First-principles data

Formula & Space group & Functional & Remark & Alloy formation enthalpy from the P1 parent compounds AlClBr2 and AlClI2 [meV per atom] \\
\hline
triclinic AlClIBr & P1, triclinic & PBEsol+D3 & doubtful: it includes the strain energy of another functional's geometry & 5.920 \\
triclinic Al2Cl2I3Br & P1, triclinic & PBEsol+D3 & doubtful: it includes the strain energy of another functional's geometry & 8.960 \\